DFT results

Task: estimate the rev-vdW-DF2 result for the band of the antisymmetric deformation of CH3 bonded to N (mixed with the umbrella of CH3 bonded to N; 12 modes per cell) at the reacting site after the step Ge-H* + Hf(NMe2)4 → Ge-Hf(NMe2)3* + HNMe2 on H/Ge(111) at 1 ML coverage (one H atop each surface Ge) (1.2 nm² cell) (remark: not checked against measurements; the product may have lower forms).
Answer: infrared intensity (per cell, field normal to the surface) 17 km/mol

Q: What does rev-vdW-DF2 give for the band of the Si-H stretch of SiH bonded to three Si (2 modes per cell) at the reacting site before the step O-H* + O-MoO2Cl* → (O)2MoO2* + HCl (earlier: MoO2Cl2 binds at O-H and loses Cl as HCl) on OH/H-terminated Si(100)-(2×1) (one of each per dimer, all OH on the same side of the dimer row) (1.2 nm² cell) (remark: not checked against measurements)?
A: The infrared intensity (per cell, field normal to the surface) is 21 km/mol.